formula	symmetry	case	method	remark	result
reaction cyclo[C(CH2CH3)CH2CH2CHCH]* → EtCpH* + H* on Rh(211)	-	EtCpH: 1-ethylcyclopentadiene	optB88-vdW//rev-vdW-DF2	the same calculation in rev-vdW-DF2 missed its lab check	intrinsic activation energy of the surface step, from the adsorbed reactant 0.26 eV
cubic Cu (copper)	Fm3̄m	adsorbed atomic O on the (111) surface, unreconstructed vicinal (557) surface, close-packed A-type steps (square microfacet), terrace width 12.4 Å, one O per 7.6 Å of step length, O at a mid-terrace fcc hollow site, bound to 3 terrace Cu atoms	GGA-PBEsol	converged only to about 0.04 eV	change in work function (Φ − Φ_clean) 0.21 eV
bare Pt(111)	-	reaction HfCp2Me2 → Hf(C5H5)2Me* + Me* (HfCp2Me2 = bis(cyclopentadienyl)dimethylhafnium), 1.07 nm² cell, gas at 10 Pa	transition-state theory on rev-vdW-DF2//r²SCAN+rVV10	this method missed its lab check on sticking probabilities; a lower path may exist; a lower, reacted state exists; its electronic state is in doubt; with estimated vibrations	log₁₀ of the net reaction rate per surface site (s⁻¹) at 150 °C, side reactions ignored 4.1; log₁₀ of the net reaction rate per surface site (s⁻¹) at 250 °C, side reactions ignored 4.1; log₁₀ of the net reaction rate per surface site (s⁻¹) at 350 °C, side reactions ignored 4.1; log₁₀ of the net reaction rate per surface site (s⁻¹) at 450 °C, side reactions ignored 3.7
zinc-blende GeSi	-	Si self-interstitial (Siᵢ), an ordered alloy, charge -1, spin 1/2, about C1 symmetry, nucleus: Si with 4 Si at 2.35 to 2.46 Å and 1 Ge at 2.53 Å, part of the defect, 2.53 Å from the atom with the most spin	r²SCAN on HSE06 geometries	the state is in doubt; probably depends on the cell's size	∫(ρ↑ − ρ↓) dV over the atom's Voronoi cell 0.026 electrons